Crystal & Symmetry & Case & Theory & Remark & Result \\
\hline
1L WSe$_{2}$ covered by amorphous HfO$_{2}$ & - & Hf atom (bonded to 4 O at 1.94 to 2.16 Å, 1 H at 2.17 Å and 1 Se at 3.26 Å; bonded to the added H; 1.5 Å into the amorphous HfO2 from the interface) at an O vacancy with added H (charge +1; 1.9 Å into the amorphous HfO2 from the interface) in a stack & PBEsol ΔSCF on HSE06+D3(BJ) geometries & atoms' shifts narrowly missed their lab check; one small model of the interface; the frozen core made Hf's shifts 21% too large in test molecules & E$_{B}$(Hf 4f, with defect) − E$_{B}$(Hf 4f, same atom without defect) 0.27 eV; Hf 4f core-level shift in the initial-state approximation, with respect to the same atom in the absence of the defect 0.46 eV; final-state component of the Hf 4f CLS vs. the same atom in the defect-free cell -0.19 eV \\
ordered Hf$_{0.5}$Zr$_{0.5}$O$_{2}$ & Pc, #7 & Sc-on-Hf substitution adjacent to an O vacancy defect (ScHf–VO), polar orthorhombic phase, Hf and Zr in alternate (001) planes, charge +1, on the O site with 2 Hf at 2.04 to 2.13 Å and 1 Zr at 2.17 Å, atom: Hf with 6 O at 2.00 to 2.23 Å, 2.4 Å from the defect & PBEsol ΔSCF on r2SCAN geometries & such values missed their lab check, which had only other elements; the frozen core may make Hf's shifts 10 to 20% too large & ΔE$_{B}$(Hf 4f) relative to the perfect crystal 0.11 eV \\
tetragonal HfSiO$_{4}$ & I4$_{1}$/amd, #141 & P-on-Si substitution adjacent to a Hf vacancy defect (PSi–VHf), charge -1, atom: Hf with 7 O at 1.96 to 2.22 Å, 3.6 Å from the defect & r2SCAN ΔSCF & such values missed their lab check, which had only other elements; the frozen core may make Hf's shifts 10 to 20% too large & ΔE$_{B}$(Hf 4f) relative to the perfect crystal -0.52 eV; Hf 4f initial-state CLS vs. defect-free bulk -0.58 eV; core-hole screening component of the hafnium 4f XPS chemical shift vs. the defect-free crystal 0.06 eV \\
amorphous HfO2 on amorphous InGaZn4O7 & - & Hf atom (bonded to 7 O at 2.01 to 2.71 Å; 2.7 Å from the defect's centre; 3.9 Å into the amorphous HfO2 from the interface) at interstitial H (charge +1; 1.8 Å into the amorphous HfO2 from the interface) in a stack & r2SCAN ΔSCF on HSE06 geometries & atoms' shifts narrowly missed their lab check; one small model of the interface; the frozen core made Hf's shifts 21% too large in test molecules & Hf 4f core-level shift with respect to the mean binding energy in the interior of a-HfO$_{2}$ without the defect 0.55 eV \\
Mo(110)/monoclinic HfO$_{2}$(010)/Mo(110) with an excess of 5.6 O atoms nm⁻² & - & Hf atom (bonded to 6 O at 2.03 to 2.29 Å; 2.2 Å from the defect's centre; 3.2 Å into the monoclinic HfO2(010) from the electrode's outer plane) at an O vacancy (4.3 Å into the monoclinic HfO2(010) from the electrode's outer plane) in a stack & r2SCAN ΔSCF & atoms' shifts narrowly missed their lab check; one small model of the interface; a lower structure may be missing; without the defect, a final state screened by an electron from the metal, up to 1 eV under the poorly screened one; the frozen core made Hf's shifts 21% too large in test molecules & E$_{B}$(Hf 4f, with defect) − E$_{B}$(Hf 4f, same atom without defect) -0.51 eV \\
HfO$_{2}$/SiO$_{2}$ gate stack on Si$_{0.75}$Ge$_{0.25}$(001) biaxially strained to Si & - & Hf atom (bonded to 5 O at 1.96 to 2.18 Å; 0.7 Å into the amorphous SiO2 from the SiO2/HfO2 interface nearest the channel's upper face) in a stack & HSE06 ΔSCF & atoms' shifts narrowly missed their lab check; one small model of the interface; the alloy is an ordered stand-in; a final state kept from drawing electrons into an empty level; the frozen core made Hf's shifts 21% too large in test molecules; includes this model's interface dipole & Hf 4f CLS vs. mean BE inside a-HfO$_{2}$ 0.69 eV \\
monoclinic HfO$_{2}$ & - & Ba-on-Hf substitution adjacent to a N-on-O substitution (BaHf–NO), charge -1, on the O site with 3 Hf at 2.04 to 2.14 Å, atom: Hf with 6 O at 1.99 to 2.79 Å and 1 N at 2.06 Å, 2.1 Å from the defect & r2SCAN ΔSCF & such values missed their lab check, which had only other elements; the frozen core may make Hf's shifts 10 to 20% too large & ΔE$_{B}$(Hf 4f) relative to the perfect crystal -0.44 eV; Hf 4f initial-state CLS vs. defect-free bulk -0.37 eV; core-hole screening component of the hafnium 4f XPS chemical shift vs. the defect-free crystal -0.07 eV \\
metal-insulator-metal stack of monoclinic (010) HfO$_{2}$ with (001) TiN electrodes and an additional oxygen dose of 7.5 × 10¹⁴ atoms/cm² & - & Hf atom (bonded to 6 O at 2.02 to 2.19 Å; 2.0 Å from the defect's centre; 3.4 Å into the monoclinic HfO2(010) from the electrode's outer plane) at an O vacancy (4.1 Å into the monoclinic HfO2(010) from the electrode's outer plane) in a stack & PBEsol ΔSCF on r2SCAN geometries & atoms' shifts narrowly missed their lab check; one small model of the interface; includes a wider rearrangement of the stack; atoms move off their sites; the defect has rebonded away from its first site; a lower structure may be missing; the shift's zero is unsure by a few tenths of an eV; the frozen core made Hf's shifts 21% too large in test molecules & Hf 4f BE shift (zero at the mean line of defect-free monoclinic HfO$_{2}$(010), 3–5.5 Å from the metal) 0.22 eV; initial-state term of ΔE$_{B}$(Hf 4f) relative to the mean E$_{B}$ at 3–5.5 Å from the metal in defect-free monoclinic HfO$_{2}$(010) 0.22 eV; final-state part of the Hf 4f CLS vs. the mean line in pristine m-HfO$_{2}$(010) at 3–5.5 Å from the metal 0.00 eV \\
o-Hf$_{0.5}$Zr$_{0.5}$O$_{2}$(100) on a-SiO$_{2}$ & - & Hf atom (bonded to 6 O at 1.94 to 2.54 Å and 1 H at 2.10 Å; bonded to the added H; 1.3 Å into the orthorhombic Hf0.5Zr0.5O2 from the interface) at an O vacancy with added H (charge -1; 0.3 Å into the amorphous SiO2 from the interface) in a stack & HSE06 ΔSCF & atoms' shifts narrowly missed their lab check; one small model of the interface; the alloy is an ordered stand-in; atoms move off their sites; the frozen core made Hf's shifts 21% too large in test molecules & E$_{B}$(Hf 4f, with defect) − E$_{B}$(Hf 4f, same atom without defect) -0.65 eV \\